wurtzite AlN [P63mc], Ge on Al's site next to a vacancy of N, charge -1, spin 1/2, about Cs symmetry, nucleus: N with 3 Al at 1.87 to 1.90 Å and 1 Ge at 2.01 Å, 4.37 Å from the atom with the most spin, mean of 2 alike by hybrid DFT (HSE06) (remark: this charge is never the stable one) => isotropic ¹⁴N hyperfine coupling a 10.8 MHz, axial ¹⁴N hyperfine coupling b (A∥ = a + 2b) 1.14 MHz, quadrupole coupling eQVzz/h of ¹⁴N 1.31 MHz, field-gradient asymmetry η 0.17, net spin on the atom (in its Voronoi cell) 0.025 electrons, net s spin on the atom (in its PAW sphere) 0.004 electrons